Calculated properties

| crystal | symmetry | method | enthalpy of formation [eV/atom] |
|---|---|---|---|
| NiPd₃Se₆ | R3, #146 | DFT (r2SCAN) | -0.29 |
| Ca₂Cu(PO₄)₂ | P-1, #2 | r2SCAN+U | -2.76 |
| LaAsTe | P4/nmm | r2SCAN+rVV10 | -1.43 |
| Mn₃CAs | Cmcm, #63 | DFT (r2SCAN) | -0.19 |
| Ti₅S₈ | Cm, #8 | r2SCAN+rVV10 | -1.59 |
| LiYI₄ | C2/m, #12 | r2SCAN+rVV10 | -1.53 |
| Ni₂Ga₂Ge | P-3m1, #164 | DFT (r2SCAN) | -0.30 |
| HfAgAu₂ | Fm-3m, #225 | DFT (r2SCAN) | -0.37 |
| Ca₃BiP | Pm-3m, #221 | r2SCAN+rVV10 | -1.14 |
| Ca8Sn2Ge | C2/m | DFT (r2SCAN) | -0.52 |
| C₂₂H₂₀Ag₂F₆N₄O₆S₂ | P-1, #2 | r2SCAN+rVV10 | -0.40 |
| Y₆NiSn₂ | P-62m, #189 | DFT (r2SCAN) | -0.56 |
| Ti4V9 | R-3m | DFT (r2SCAN) | 0.09 |
| Ca₃MgNi₂ | C2/m, #12 | r2SCAN+rVV10 | -0.05 |
| BaYb6Si7O24 | P21/m | DFT (r2SCAN) | -3.30 |
| TbIr3B2 | P6/mmm | DFT (r2SCAN) | -0.77 |